## freestanding ZrO₂ membrane with (011) faces and 8 cation layers, derived from the polar oIII polymorph (Pca2_1), polar axis ∥ c, 1×2 cell (76 Å²), OH⁻ adsorption on the (+) face and H⁺ adsorption on the (−) face, 3 each per cell
one-shot HSE06 on r2SCAN+rVV10 orbitals and geometries results
remark: not checked against measurements; it may have no barrier to the lower form; sensitive to the arrangement of H; only metastable; the k-mesh can miss a band edge
bulk-referenced electron affinity (positive polarization face): 1.74 eV
EA (bulk band edge, negative polar face): 1.76 eV

## MoO₂(a) → MoO(a) + O(a) on the Mo(321) surface with a preadsorbed silicon density of 16.2 atoms/nm², surface cell area 1.11 nm²
rev-vdW-DF2 results
remark: this method missed its lab check on clean surfaces' barriers; the surface itself rearranges; the barrier may be far too high, as the path may not begin at the reactant's lowest pose; the saddle has no imaginary mode on a rigid slab
transition-state energy relative to the adsorbed reactant: 1.51 eV